| compound | case | theory | remark | result |
|---|---|---|---|---|
| uncovered (101̄0) surface of hexagonal wurtzite-type ZnO | ordered monolayer of the alcohol C4H10O (R-OH → RO* + H*, R = butyl, H* on a surface anion) | r2SCAN+rVV10 on rev-vdW-DF2 geometries | this kind of calculation missed its lab check; at one density or more, protons moved, so the layer isn't quite the equation's product | most stable coverage by energy per molecule (among 2.98, 3.98 and 4.47) 3.98 molecules/nm² |
| bare CoSi2(111), ending in a Si-Co-Si trilayer | ordered monolayer of the phosphonic acid C4H11O3P (R-PO(OH)2 → RPO3H* + ½ H2, R = butyl) | optB88-vdW on rev-vdW-DF2 geometries | this kind of calculation missed its lab check; at one density or more, a packing that reacted further is lower, so the layer may not last; at one density or more, a proton has passed between the heads, so the equation gives their average form; at one density or more, includes a rearrangement of the surface | surface coverage giving the lowest energy per molecule, out of 3.28 and 4.1 4.10 molecules/nm² |
| pristine NiAl(110) | ordered monolayer of the thiol C2H6S (R-SH → RS* + ½ H2, R = ethyl) | optB88-vdW on rev-vdW-DF2 geometries | this kind of calculation missed its lab check | surface coverage giving the lowest energy per molecule, out of 3.46 and 4.33 3.46 molecules/nm² |
| bare Cu(110) substrate | ordered monolayer of the phosphonic acid C6H7O3P (R-PO(OH)2 → RPO3H* + ½ H2, R = phenyl) | optB88-vdW on rev-vdW-DF2 geometries | this kind of calculation missed its lab check; at one density or more, a proton has passed between the heads, so the equation gives their average form | most stable coverage by energy per molecule (among 3.19, 3.72 and 4.46) 3.72 molecules/nm² |
| bare Ir(111) substrate | ordered monolayer of the alcohol C8H18O (R-OH → RO* + ½ H2, R = octyl) | optB88-vdW on rev-vdW-DF2 geometries | this kind of calculation missed its lab check | most stable coverage by energy per molecule (among 3.93, 4.49 and 5.24) 3.93 molecules/nm² |
| pristine TiN(100) | ordered monolayer of the thiol C11H22S (R-SH → RS* + ½ H2, R = undec-10-enyl) | r2SCAN+rVV10 on rev-vdW-DF2 geometries | this kind of calculation missed its lab check | most stable coverage by energy per molecule (among 3.2, 3.74 and 4.48) 3.20 molecules/nm² |
| pristine RuAl(110) | ordered monolayer of the phosphonic acid C8H19O3P (R-PO(OH)2 → RPO3H* + ½ H2, R = octyl) | BEEF-vdW on rev-vdW-DF2 geometries | this kind of calculation missed its lab check; r2SCAN+rVV10's magnetism here may be an artefact | surface coverage giving the lowest energy per molecule, out of 3.19 and 3.99 3.19 molecules/nm² |
| α-Al₂O₃(0001) hydroxylated to 15.3 bridge-bonded OH per nm² | ordered monolayer of the aminosilane C10H16F9NSi (O-H* + R-SiMe2(NMe2) → O-SiMe2R* + HNMe2, R = 1H,1H,2H,2H-perfluorohexyl) | BEEF-vdW on rev-vdW-DF2 geometries | this kind of calculation missed its lab check | most stable coverage by energy per molecule (among 2.04, 2.56 and 3.41) 2.04 molecules/nm² |
| bare Ni(111) substrate | ordered monolayer of the carboxylic acid C5H10O2 (R-COOH → RCOO* + ½ H2, R = butyl) | rev-vdW-DF2 | this kind of calculation missed its lab check | most stable coverage by energy per molecule (among 3.85, 4.81 and 5.5) 4.81 molecules/nm² |
| bare Al(111) substrate | ordered monolayer of the carboxylic acid C13H23F3O2 (R-COOH → RCOO* + ½ H2, R = 12,12,12-trifluorododecyl) | rev-vdW-DF2 | this kind of calculation missed its lab check | most stable coverage by energy per molecule (among 3.63, 4.15 and 4.84) 3.63 molecules/nm² |
| uncoated beta-Ga₂O₃(010) | ordered monolayer of the thiol C6H6S (R-SH → RS* + H*, R = phenyl, H* on a surface anion) | BEEF-vdW on rev-vdW-DF2 geometries | this kind of calculation missed its lab check | most stable coverage by energy per molecule (among 1.46, 2.91 and 4.37) 1.46 molecules/nm² |
| bare Ag(111) substrate | ordered monolayer of the phosphonic acid C6H7O3P (R-PO(OH)2 → RPO3* + H2, R = phenyl) | rev-vdW-DF2 | this kind of calculation missed its lab check | most stable coverage by energy per molecule (among 3.47, 3.97 and 4.63) 3.47 molecules/nm² |
| bare tetragonal SrTiO3(001), SrO-ended | ordered monolayer of the phosphonic acid C12H27O3P (R-PO(OH)2 → RPO3H* + H*, R = dodecyl, H* on a surface anion) | rev-vdW-DF2 | this kind of calculation missed its lab check; at one density or more, protons moved, so the layer isn't quite the equation's product; at one density or more, includes a rearrangement of the surface | most stable coverage by energy per molecule (among 2.2, 3.3 and 4.95) 2.20 molecules/nm² |
| pristine GaN(101̄0) | ordered monolayer of the phosphonic acid C2H7O3P (R-PO(OH)2 → RPO3H* + H*, R = ethyl, H* on a surface anion) | r2SCAN+rVV10 on rev-vdW-DF2 geometries | this kind of calculation missed its lab check; at one density or more, protons moved, so the layer isn't quite the equation's product | most stable coverage by energy per molecule (among 2.43, 3.04 and 4.06) 3.04 molecules/nm² |
| bare W(110) substrate | ordered monolayer of the phosphonic acid C11H23O3P (R-PO(OH)2 → RPO3H* + ½ H2, R = undec-10-enyl) | rev-vdW-DF2 | this kind of calculation missed its lab check | most stable coverage by energy per molecule (among 3.54, 4.04 and 4.72) 4.72 molecules/nm² |
| ZrO₂(001) (monoclinic, clean surface) | ordered monolayer of the sulfonic acid C10H5F17O3S (R-SO3H → RSO3* + H*, R = 1H,1H,2H,2H-perfluorodecyl, H* on a surface anion) | BEEF-vdW on rev-vdW-DF2 geometries | this kind of calculation missed its lab check; at one density or more, includes a rearrangement of the surface | most stable coverage by energy per molecule (among 1.86, 2.48 and 3.73) 1.86 molecules/nm² |
| bare Mo(110) substrate | ordered monolayer of the thiol C6HF5S (R-SH → RS* + ½ H2, R = pentafluorophenyl) | optB88-vdW on rev-vdW-DF2 geometries | this kind of calculation missed its lab check; at one density or more, a packing with broken molecules is lower, so the layer may not last | most stable coverage by energy per molecule (among 2.86, 3.58 and 4.09) 3.58 molecules/nm² |
| α-quartz SiO2(0001) with 9.7 geminal silanols per nm² | ordered monolayer of the aminosilane C10H12F5NSi (O-H* + R-SiMe2(NMe2) → O-SiMe2R* + HNMe2, R = pentafluorophenyl) | optB88-vdW on rev-vdW-DF2 geometries | this kind of calculation missed its lab check; at one density or more, includes a rearrangement of the surface | most stable coverage by energy per molecule (among 1.95, 2.44 and 3.25) 1.95 molecules/nm² |
| bare Ru(0001) substrate | ordered monolayer of the thiol C18H38S (R-SH → RS* + ½ H2, R = octadecyl) | rev-vdW-DF2 | this kind of calculation missed its lab check | most stable coverage by energy per molecule (among 3.97, 4.54 and 5.29) 4.54 molecules/nm² |
| bare AlN(10-10) | ordered monolayer of the alcohol C8H18O (R-OH → RO* + H*, R = octyl, H* on a surface anion) | rev-vdW-DF2 | this kind of calculation missed its lab check | most stable coverage by energy per molecule (among 2.59, 3.24 and 4.32) 3.24 molecules/nm² |
| bare Re(0001) substrate | ordered monolayer of the phosphonic acid C8H19O3P (R-PO(OH)2 → RPO3H* + ½ H2, R = octyl) | BEEF-vdW on rev-vdW-DF2 geometries | this kind of calculation missed its lab check | most stable coverage by energy per molecule (among 3.81, 4.36 and 5.08) 3.81 molecules/nm² |